When the formation of the Si₂H₅⁺/Cl⁻ ion pair in electron collisions with free Si₂H₅Cl molecules (parent molecule: chlorodisilane) is calculated with B2GP-PLYP-D3(BJ)//ωB97X-D3(BJ) (remark: not checked against measurements), the thermochemical onset at 0 K is 8.50 eV.

We ran r²SCAN-D4//ωB97X-D3(BJ) on the gas-phase dissociative electron attachment e⁻ + ZrCl3(OAc) → ZrCl2(OAc)⁻ + Cl (remark: not checked against measurements; a ground state's spin is unsure) and found that its thermochemical onset at 0 K is 3.87 eV.

When the gas-phase dissociative ionization e⁻ + InH3(SMe2) → InH3⁺ (as loosely held pieces) + Me2S + 2 e⁻ is calculated with r²SCAN-D4//ωB97X-D3(BJ) (remark: not checked against measurements), the thermochemical onset at 0 K is 10.20 eV.

When dissociative electron attachment to gas-phase ZrF(NH₂) producing ZrF⁻ and NH₂ is calculated with PBE0-D3(BJ)//ωB97X-D3(BJ) (remark: not checked against measurements; a ground state's spin is unsure), the thermochemical onset at 0 K is 3.46 eV.